Simulation summary

compound; symmetry; case; theory; remark; ¹⁷⁷Hf A-tensor eigenvalue of smallest magnitude [MHz]; ¹⁷⁷Hf HFC principal value Aii (second largest in magnitude) [MHz]; ¹⁷⁷Hf HFC principal value Aii (greatest in magnitude) [MHz]
monoclinic HfO2; P21/c; In on Hf's site, charge 0, spin 1/2, about C1 symmetry, nucleus: Hf with 7 O at 2.05 to 2.25 Å, 2.11 Å from the atom with the most spin; HSE06 hybrid DFT; "a lower, rearranged state exists; the isotropic part lacks core polarization"; -15.0; -15.5; -17.2